Simulation summary

1. In$_{2}$AlN$_{2}$As in Imm2, No. 44: MACE-MPA-0 (machine-learned potential) B$_{0}$ 100 GPa
2. MnPt$_{2}$Pd$_{9}$ in P-3m1, No. 164: DFT-r2SCAN largest atomic spin magnetic moment 4.189 μB